Computed values

Si₃Ge (space group P-4m2) with 12.5% of the Ge atoms replaced by Bi (1.5×10²¹ cm⁻³), long-range-ordered alloy, regularly spaced neutral dopants, constrained to the pristine r2SCAN cell, no SO coupling | LAK on r2SCAN geometries (remark: not checked against measurements) | energy of the conduction valley at 0.33 of the way from Γ to Z relative to the band edge (undoped host) 0.156 eV | change on doping in the energy of the conduction valley at 0.33 of the way from Γ to Z relative to the band edge 0.218 eV
P-4m2 phase of Si₃Ge with gallium substituted for 3.12% of its germanium atoms (3.8×10²⁰ dopants per cm³), long-range-ordered alloy, regularly spaced neutral dopants, constrained to the pristine r2SCAN cell, no SO coupling | LAK on r2SCAN geometries (remark: not checked against measurements) | energy of the conduction valley at 0.33 of the way from Γ to Z relative to the band edge (undoped host) 0.156 eV | change on doping in the energy of the conduction valley at 0.33 of the way from Γ to Z relative to the band edge -0.006 eV